When C in the asymmetric (10 -6 -4 1)/(8 -6 -2 -9) boundary of a 70°-misoriented hcp Ru bicrystal (lowest-energy decoration found, 3.97 solute atoms per nm²) is calculated with PBEsol + Landauer transport (remark: the same calculation in r2SCAN missed its lab check on pure metals' clean boundaries; the solute changed the boundary's structure), the specific resistance added to the clean boundary's is 0.017 fΩ m², the specific resistance is 0.780 fΩ m², the mean electron reflection probability (incident from the (10 -6 -4 1) grain) is 52.1 %, the mean electron reflection probability (incident from the (8 -6 -2 -9) grain) is 57.9 % and the Landauer conductance per area is 0.7061 ×10¹⁵ S/m². When Sc at the Σ5 (210)[001] symmetric tilt grain boundary in fcc Cu (Cu-site substitution, solute areal density 1.17 nm⁻²) is calculated with LAK + Landauer transport (remark: the same calculation in r2SCAN missed its lab check on pure metals' clean boundaries; the solute changed the boundary's structure; may not be converged), the specific resistance added to the clean boundary's is 0.083 fΩ m², the specific resistance is 0.228 fΩ m², the mean electron reflection probability is 20.9 % and the Landauer conductance per area is 0.9136 ×10¹⁵ S/m². When Cl at the Σ9 (114)[1-10] symmetric tilt grain boundary in bcc Mo (interstitial, 4.75 solute atoms per nm²) is calculated with LAK + Landauer transport (remark: the same calculation in r2SCAN missed its lab check on pure metals' clean boundaries; the solute changed the boundary's structure), the specific resistance added to the clean boundary's is 0.255 fΩ m², the specific resistance is 1.21 fΩ m², the mean electron reflection probability is 58.9 % and the Landauer conductance per area is 0.4867 ×10¹⁵ S/m². We ran PBEsol + Landauer transport on Si_Al substitution at the Σ3 (111)[1-10] STGB in CsCl-type RuAl (solute concentration per unit boundary area: 6.49 nm⁻²) (remark: the same calculation in r2SCAN missed its lab check on pure metals' clean boundaries; the solute hardly binds there; the solute's site lies off the boundary plane; may not be converged) and found that its specific resistance added to the clean boundary's is 0.040 fΩ m², its specific resistance is 1.54 fΩ m², its mean electron reflection probability is 68.1 % and its Landauer conductance per area is 0.4421 ×10¹⁵ S/m².